GGA-PBE predicts that Co4Cu3Ni (#3) has a computed band gap of 0.00 eV.
Stillinger-Weber (force field) gives SSeZn2 (#156) (2 + 2 superlattice) a volume of 21.3 Å³/atom.
MACE-MPA-0 (machine-learned potential) predicts that Cu3Ir4Ni (#3) has an elastic Debye temperature of 336.8 K.
LDA predicts that Zn2GeSe2S2 (Fmm2) (3 + 3 superlattice) has a density of 4.747 g/cm³, a mean distance to the nearest neighbour of 2.302 Å, a lattice constant a of 7.619 Å, a lattice constant b of 7.692 Å, a lattice constant c of 30.48 Å and a mean distance from S to its 3 nearest neighbours of 2.277 Å.